Crystal, Symmetry, Functional, Result
Ag2As2Se5, C2/m, r²SCAN+rVV10, position of the reflectivity dip 470 nm; reflectance at the dip 25 %
Pa₂CaSr₃P₆, "C2/m, monoclinic", r²SCAN+rVV10, energy above hull (E_hull) 0.0 meV atom⁻¹; cohesion energy 5.04 eV atom⁻¹; density 5.07 g/cc; ΔH_f (incl. SOC) -1.469 eV atom⁻¹
NpPdCdO₆, "P3̄1c, trigonal", DFT-r2SCAN, closest Pd–O contact distance 2.01 angstrom; closest Np–O contact distance 2.07 angstrom; closest Cd–O contact distance 2.30 angstrom
Cu3In2Cr4Se12, C2/m, DFT-r2SCAN, closest Cu–Se contact distance 2.38 angstrom; closest Cr–Se contact distance 2.53 angstrom; closest In–Se contact distance 2.70 angstrom
AgAsS2, Cc, DFT-r2SCAN, electron effective mass at 13° from c* 0.55 m0; conduction-band effective mass at 13° from the a axis 0.68 m0; m_e* along b 0.83 m0
Mn₈MoSc₃, "P1, triclinic", DFT-r2SCAN, average Bader volume of Sc 11.7 Å³; average Bader volume of Mo 21.3 Å³; average Bader volume of Mn 17.0 Å³
Ga₄RuCo₃, "Pmmm, orthorhombic", DFT-r2SCAN, density of states at the Fermi energy 0.25 per eV per atom
InZrHfC, "P3̄m1, trigonal", DFT-r2SCAN, volume 18 Å³/atom